Computed values

An O atom (bonded to 1 In, 1 Ga and 2 Zn; 3.39 Å from the defect) at an O vacancy (charge 0; the missing O was bonded to 2 In and 1 Ga; nearest metals In at 1.5 Å, In at 2.0 Å, Ga at 2.9 Å, Ga at 3.2 Å and In at 3.2 Å) in amorphous InGaZnO4 of low density (5.53 g/cm³) was studied in LAK on r²SCAN geometries (remark: such values missed their lab check; a learned potential made the glass), where its C_Q (e²qQ/h) of ¹⁷O equals 2.59 MHz.